Simulation summary

r2SCAN+DMFT at 600 K with a U on the anions run on 2H-vanadium diselenide, double counting: following, kelvin: 600, wavelength: 633 (remark: as a metal, which may be false) finished: PM-phase bandgap Eg in the DMFT calculation of optical spectra = 0.0 eV, reflectivity at 633 nm (DMFT) = 31 %, absorption coefficient at a wavelength of 633 nm from dynamical mean-field theory = 18.7 per μm, ∫σ_DMFT(ω)dω/∫σ_band(ω)dω for ħω below 0.5 eV = 72 %, DMFT solar absorptance of a flat metal surface = 63 %, visible light transmittance of a 10 nm metal film (DMFT) = 45 %
r2SCAN+DMFT at 600 K with a fixed double counting run on Al4CoFe3 in P4/mmm, double counting: fixed, kelvin: 600, wavelength: 633 finished: PM-phase bandgap Eg in the DMFT calculation of optical spectra = 0.0 eV, reflectivity at 633 nm (DMFT) = 50 %, absorption coefficient at a wavelength of 633 nm from dynamical mean-field theory = 56.2 per μm, ∫σ_DMFT(ω)dω/∫σ_band(ω)dω for ħω below 0.5 eV = 58 %, DMFT solar absorptance of a flat metal surface = 47 %, visible light transmittance of a 10 nm metal film (DMFT) = 33 %